Task: estimate the DFT (r2SCAN) result for the (001) surface of karrooite (MgTi2O5) (Cmcm) (15.2 Å film).
Answer: VBM depth below vacuum 6.41 eV

Task: estimate the PBE+D3(BJ) result for a freestanding sheet of monoclinic Bi2InSbTe6 (Pm, #6) (1 layer) (remark: doubtful).
Answer: VBM depth below vacuum 5.18 eV

Task: estimate the DFT (PBEsol) result for a (11-20)-oriented surface of trigonal BeZn2SSe2 (P3m1, #156) (9.5 Å film).
Answer: VBM depth below vacuum 5.77 eV

Task: estimate the r2SCAN+D4 result for a freestanding sheet of rhombohedral ordered GaTe0.5Se0.5 (R3m, #160) (3 layers) (remark: doubtful).
Answer: VBM depth below vacuum 4.63 eV